DFT results

formula & space group & case & functional & remark & result & experiment \\
\hline
AlFeCrW & F-43m & - & GGA-PBEsol & - & unit-cell edge length a 5.862 Å & - \\
MgSe & I-43m & - & HSE & - & unit-cell edge length a 8.080 Å; crystal density 2.600 g cm⁻³; average distance from each atom to its closest neighbor 2.512 Å; mean bond length at the Se site for 4-fold coordination 2.575 Å & MgSe (phase not stated): density 4.21 g/cm³ \\
dititanium carbide (Ti2C) & I4_1/amd & Ti-site K, 1 out of 16 & GGA-PBEsol & - & unit-cell edge length a 6.115 Å; lattice parameter c 8.656 Å; average distance from the dopant site to its 3 nearest neighbors 2.613 Å; per-atom volume change ΔV/V$_{0}$ 3.615 % & - \\
Y3Ag4InS8 & C2/m & Co substituting for Ag (site 1 of 3), 1 in 8 & GGA-PBEsol & - & unit-cell edge length a 13.81 Å; lattice constant b 7.976 Å; lattice parameter c 8.699 Å; average distance from the dopant site to its 2 nearest neighbors 2.154 Å; per-atom volume change ΔV/V$_{0}$ -0.624 % & - \\
Nb$_{2}$TiSb & P4$_{2}$/mmc & Pb$_\text{Sb}$ center, 1 in 8 & r²SCAN & - & unit-cell edge length a 5.259 Å; lattice parameter c 5.282 Å; average distance from the dopant site to its 12 nearest neighbors 2.984 Å; per-atom volume change ΔV/V$_{0}$ 0.561 % & - \\
spinel Ni$_{2}$GeO$_{4}$ & - & Li$_\text{Ni}$ center, 1 in 8 & r²SCAN & - & unit-cell edge length a 8.180 Å; average distance from the dopant site to its 6 nearest neighbors 2.067 Å; per-atom volume change ΔV/V$_{0}$ -1.552 % & - \\
ScSe & P6$_{3}$/mmc & - & r²SCAN & - & unit-cell edge length a 3.819 Å; lattice parameter c 12.91 Å & - \\
cubic Sc$_{2}$O$_{3}$ & Ia-3 & Lu$_\text{Sc}$ center (site 1 of 2), 1 in 16 & r²SCAN & - & unit-cell edge length a 9.869 Å; average distance from the dopant site to its 6 nearest neighbors 2.199 Å; per-atom volume change ΔV/V$_{0}$ 1.017 % & - \\
chalcopyrite SnCdAs$_{2}$ & - & - & r²SCAN & - & unit-cell edge length a 6.154 Å; lattice parameter c 12.00 Å & a = 6.092 Å (chalcopyrite, X-ray diffraction) \\
LuSb2O4Cl & No. 123 & - & r²SCAN & - & unit-cell edge length a 3.745 Å; lattice parameter c 8.754 Å & - \\
Pb3Sn2S3Te2 & Cm & P substituting for S (next to 5 Pb and 1 Sn), 1 in 9 & r²SCAN & - & unit-cell edge length a 14.21 Å; lattice constant b 4.321 Å; lattice parameter c 10.86 Å; average distance from the dopant site to its 6 nearest neighbors 2.914 Å; per-atom volume change ΔV/V$_{0}$ -2.196 % & - \\
tetragonal MoSrO$_{4}$ & - & Ta$_\text{Mo}$ center, 1 in 4 & r²SCAN & - & unit-cell edge length a 5.433 Å; lattice parameter c 11.92 Å; average distance from the dopant site to its 4 nearest neighbors 1.861 Å; per-atom volume change ΔV/V$_{0}$ 0.235 % & - \\
NiIrBaAs$_{2}$ & I-4m2 & - & r²SCAN & - & unit-cell edge length a 4.053 Å; lattice parameter c 12.74 Å & - \\
wurtzite CdSe & P6$_{3}$mc & vanadium incorporated on the Cd sublattice, 1 in 18 & r²SCAN & - & unit-cell edge length a 4.337 Å; lattice parameter c 7.051 Å; per-atom volume change ΔV/V$_{0}$ -0.530 % & - \\
NiRh$_{2}$Sc & P4/mmm & Cu$_\text{Ni}$ center, 1 in 8 & r²SCAN & - & unit-cell edge length a 3.922 Å; lattice parameter c 3.657 Å; average distance from the dopant site to its 12 nearest neighbors 2.725 Å; per-atom volume change ΔV/V$_{0}$ 0.295 % & - \\
H2I3 & Fdd2 & - & rVV10 & - & unit-cell edge length a 2.961 Å; lattice constant b 27.11 Å; lattice parameter c 15.93 Å & - \\
wurtzite-stannite SnHgAg$_{2}$Se$_{4}$ & - & Te$_\text{Ag}$ center, 1 in 8 & r²SCAN & - & unit-cell edge length a 8.496 Å; lattice constant b 7.475 Å; lattice parameter c 7.180 Å; average distance from the dopant site to its 4 nearest neighbors 3.094 Å; per-atom volume change ΔV/V$_{0}$ 1.043 % & - \\
A15 Nb3Ge & Pm-3n & Sc substituting for Ge, 1 in 8 & r²SCAN & - & unit-cell edge length a 5.167 Å; average distance from the dopant site to its 12 nearest neighbors 2.951 Å; per-atom volume change ΔV/V$_{0}$ 1.187 % & - \\
SnTiBa$_{2}$O$_{6}$ & Fm-3m & - & r²SCAN & - & unit-cell edge length a 8.124 Å & - \\
Sn$_{5}$RhLa & P4/mmm & - & r²SCAN & - & unit-cell edge length a 4.717 Å; lattice parameter c 7.793 Å & - \\
ZnLaC & C2/m & Au$_\text{Zn}$ center, 1 in 8 & r²SCAN & - & unit-cell edge length a 7.775 Å; lattice constant b 4.038 Å; lattice parameter c 8.031 Å; average distance from the dopant site to its 3 nearest neighbors 2.551 Å; per-atom volume change ΔV/V$_{0}$ -0.030 % & - \\
Sn$_{2}$ReMoS$_{8}$ & P-6m2 & Al$_\text{Sn}$ center, 25% Al & r²SCAN+D3(BJ) & - & unit-cell edge length a 3.368 Å; lattice parameter c 23.93 Å; average distance from the dopant site to its 6 nearest neighbors 2.417 Å; per-atom volume change ΔV/V$_{0}$ -2.710 % & - \\
MoTa$_{6}$ & R-3m & Nb$_\text{Ta}$ center (next to 3 Mo and 11 Ta), 1 in 24 & r²SCAN & - & unit-cell edge length a 4.651 Å; lattice parameter c 19.79 Å; average distance from the dopant site to its 14 nearest neighbors 3.032 Å; per-atom volume change ΔV/V$_{0}$ -0.005 % & - \\
theta-TaN & P-6m2 & - & r²SCAN & - & unit-cell edge length a 2.941 Å; lattice parameter c 2.889 Å; crystal density 14.96 g cm⁻³; average distance from each atom to its closest neighbor 2.229 Å; shortest nearest-neighbor distance 2.229 Å & a = 2.933, c = 2.864 Å (WC type, formed under pressure); TaN (hexagonal, P-62m): density 14.1 g/cm³ (directly measured, not X-ray density) \\
CdZnTe2 & P3m1 & I substituting for Te (next to 1 Cd and 3 Zn), 1 in 18 & r²SCAN & - & unit-cell edge length a 4.513 Å; lattice parameter c 7.359 Å; average distance from the dopant site to its 4 nearest neighbors 3.008 Å; per-atom volume change ΔV/V$_{0}$ 1.894 % & - \\
Pd$_{9}$Hf$_{2}$La & P4/mmm & Pt$_\text{Pd}$ center (site 1 of 4), 1 in 18 & r²SCAN & - & unit-cell edge length a 4.057 Å; lattice parameter c 12.17 Å; average distance from the dopant site to its 12 nearest neighbors 2.960 Å; per-atom volume change ΔV/V$_{0}$ 0.180 % & - \\
W$_{31}$Pd & Fm-3m & - & r²SCAN & - & unit-cell edge length a 12.67 Å & - \\
WTaZr$_{3}$C$_{5}$ & R3m & - & r²SCAN & - & unit-cell edge length a 3.244 Å; lattice parameter c 39.61 Å & - \\
Ga$_{3}$Au$_{4}$ScSr$_{2}$ & P-4m2 & - & r²SCAN & - & unit-cell edge length a 4.481 Å; lattice parameter c 11.01 Å & - \\
1T-VSe$_{2}$ & - & Zr$_\text{V}$ center, 1 in 9 & r²SCAN+D3(BJ) & not the ground state; doubtful & unit-cell edge length a 3.389 Å; lattice parameter c 6.115 Å; average distance from the dopant site to its 6 nearest neighbors 2.619 Å; per-atom volume change ΔV/V$_{0}$ -0.324 % & - \\
V4AlC2P & P-6m2 & N substituting for C, 1 in 8 & r²SCAN & - & unit-cell edge length a 2.970 Å; lattice parameter c 11.97 Å; average distance from the dopant site to its 6 nearest neighbors 2.028 Å; per-atom volume change ΔV/V$_{0}$ -0.202 % & - \\
ZnAuRh$_{2}$Ba$_{4}$ & P-6m2 & - & r²SCAN & - & unit-cell edge length a 4.552 Å; lattice parameter c 16.99 Å & - \\